According to PBEsol, orthorhombic In₃GaAlP₅ [No. 44] (+5.4% shear deformation between [100] and [010]) has a mean electron mass of 0.10 electron masses.
According to WC, orthorhombic ZrO₂ [No. 29] (remark: doubtful) has a mean electron mass of 1.82 electron masses.
According to r2SCAN+rVV10, orthorhombic ScPb₂TaO₆ [No. 25] has a mean electron mass of 0.33 electron masses.
According to GFN1-xTB (tight binding), monoclinic TiSnPt₂S₈ [No. 12] (remark: doubtful: it relaxed to a cell whose proportions differ from the given one's by over 8%) has a mean electron mass of 0.92 electron masses.
At the LAK level, monoclinic ordered ZrS₀.₅Se₁.₅ [No. 5] (at the lattice parameters of Sn₂SSe₃) shows a mean electron mass of 1.12 electron masses.
At the PBEsol level, monoclinic Al₃BN₄ [No. 6] shows a mean electron mass of 0.39 electron masses.
At the PBE level, monoclinic KNaH₂Te₂ [No. 6] (+3.6% axial strain along [010] at fixed cross-section) shows a mean electron mass of 0.31 electron masses.
According to r2SCAN+D4, Ga3AlO6 [R3] (+1.6% biaxial strain in the (0001) plane, other dimensions held) has a mean electron mass of 0.28 electron masses.
According to LDA, Sn4S3Se5 [Cm] (-1% biaxial strain in the (100) plane) (remark: doubtful) has a mean electron mass of 0.26 electron masses.
According to PBEsol, monoclinic Sc₂InGaO₆ [No. 8] ((001) in-plane biaxial strain of -1.2%) has a mean electron mass of 0.47 electron masses.
At the LDA level, trigonal W₃MoSe₆Te₂ [No. 156] ((0001) in-plane biaxial strain of -0.75%) shows a mean electron mass of 0.50 electron masses.
According to GFN1-xTB (tight binding), tetragonal ordered Ge₀.₁Si₀.₉ [No. 119] (remark: doubtful) has a mean electron mass of 0.35 electron masses.